DFT results

Crystal	System	Functional	Remark	Result
amorphous In-Zn oxide (In:Zn = 2:1)	O atom (bonded to 2 In and 2 Zn; 3.83 Å from the defect) at an O vacancy (charge +2; the missing O was bonded to 1 In and 3 Zn; nearest metals Zn at 1.8 Å, Zn at 2.0 Å, In at 2.7 Å, Zn at 2.7 Å and In at 3.3 Å)	LAK on r2SCAN geometries	such values missed their lab check; a learned potential made the glass	electric quadrupole coupling constant C_Q of the O-17 nucleus -2.74 MHz
amorphous In2O3	O atom (bonded to 4 In; 3.68 Å from the defect) at interstitial H (charge -1; as a hydroxyl; nearest metals In at 2.5 Å, In at 2.6 Å, In at 2.8 Å, In at 2.9 Å and In at 3.3 Å)	r²SCAN	such values missed their lab check; a learned potential made the glass; it may ionize in a larger cell; metals trap two of the electrons, and in HSE06 such forms are almost never as stable as charge +1; the sign means little, as η is near 1	electric quadrupole coupling constant C_Q of the O-17 nucleus -0.99 MHz; electric-field-gradient (EFG) asymmetry η 0.92